{"formula": "In5Al4P9", "sg": "I-4m2", "xc": "TASK", "calculated smallest vertical gap minus fundamental gap at the TASK level [eV]": 0.13}
{"formula": "AgZn2InS4", "sg": "I-42m", "xc": "TASK", "calculated smallest vertical gap minus fundamental gap at the TASK level [eV]": 0.00}
{"formula": "TiSi2O3N2", "sg": "Cmcm", "xc": "TASK", "calculated smallest vertical gap minus fundamental gap at the TASK level [eV]": 0.17}
{"formula": "Sr2CaSn6N6", "sg": "R-3", "xc": "TASK", "calculated smallest vertical gap minus fundamental gap at the TASK level [eV]": 0.18}
{"formula": "TiSn2O6", "sg": "P42/mnm", "xc": "TASK", "calculated smallest vertical gap minus fundamental gap at the TASK level [eV]": 0.00}
{"formula": "Sn4O3F2", "sg": "R3", "xc": "TASK", "calculated smallest vertical gap minus fundamental gap at the TASK level [eV]": 0.17}
{"formula": "Ti2SnO6", "sg": "P321", "xc": "TASK", "calculated smallest vertical gap minus fundamental gap at the TASK level [eV]": 0.13}
{"formula": "MgGeAs2", "sg": "I-42d", "xc": "TASK", "calculated smallest vertical gap minus fundamental gap at the TASK level [eV]": 0.00}
{"formula": "CaMg2P2", "sg": "P-3m1", "xc": "TASK", "calculated smallest vertical gap minus fundamental gap at the TASK level [eV]": 1.02}
{"formula": "α-AlAsO4", "xc": "TASK", "calculated smallest vertical gap minus fundamental gap at the TASK level [eV]": 0.05}
{"formula": "AgGeTaO5", "sg": "C2/c", "xc": "TASK", "calculated smallest vertical gap minus fundamental gap at the TASK level [eV]": 0.08}
{"formula": "CuScO2", "sg": "Pna21", "xc": "TASK", "calculated smallest vertical gap minus fundamental gap at the TASK level [eV]": 0.15}
{"formula": "NaBeP", "sg": "P63/mmc", "xc": "TASK", "calculated smallest vertical gap minus fundamental gap at the TASK level [eV]": 0.91}
{"formula": "Be3Al2GeSe4", "sg": "C2", "xc": "TASK", "calculated smallest vertical gap minus fundamental gap at the TASK level [eV]": 0.25}
{"formula": "Zn3MoO6", "sg": "R3", "xc": "TASK", "calculated smallest vertical gap minus fundamental gap at the TASK level [eV]": 0.01}
{"formula": "La12Sc7Ga12SbO48", "sg": "R-3", "xc": "TASK", "calculated smallest vertical gap minus fundamental gap at the TASK level [eV]": 0.05}
{"formula": "GeSiS4", "sg": "I-4", "xc": "TASK", "calculated smallest vertical gap minus fundamental gap at the TASK level [eV]": 0.21}
{"formula": "InAlP2", "sg": "P-4m2", "xc": "TASK", "calculated smallest vertical gap minus fundamental gap at the TASK level [eV]": 0.00}
{"formula": "In2ZrS5", "sg": "P-3m1", "xc": "TASK", "calculated smallest vertical gap minus fundamental gap at the TASK level [eV]": 0.49}
{"formula": "ZrSe2S", "sg": "P21/m", "xc": "TASK", "calculated smallest vertical gap minus fundamental gap at the TASK level [eV]": 0.13}
{"formula": "BaSn2(OH)6", "sg": "R-3", "xc": "TASK", "calculated smallest vertical gap minus fundamental gap at the TASK level [eV]": 0.83}
{"formula": "AgInS2", "sg": "P41212", "xc": "TASK", "calculated smallest vertical gap minus fundamental gap at the TASK level [eV]": 0.00}
{"formula": "MgSi5C5", "sg": "P3m1", "xc": "TASK", "calculated smallest vertical gap minus fundamental gap at the TASK level [eV]": 2.04}
{"formula": "rutile SnO2", "sg": "P42/mnm", "xc": "TASK", "calculated smallest vertical gap minus fundamental gap at the TASK level [eV]": 0.00}